Simulation summary

According to DFT-LDA, monoclinic AgSn₂Bi₃ in Cc has an average DOS within approximately ±0.4 eV of the Fermi level of 0.247 states/eV per atom.
According to WC+SOC, monoclinic HfTaPd₁₀ in C2/m has an average DOS within approximately ±0.4 eV of the Fermi level of 0.528 states/eV per atom.
At the HSE12 level, W2InGaO8 in Imm2 shows an average DOS within approximately ±0.4 eV of the Fermi level of 0.207 states/eV per atom.
At the HSE level, CaMg2La in Immm shows an average DOS within approximately ±0.4 eV of the Fermi level of 0.691 states/eV per atom.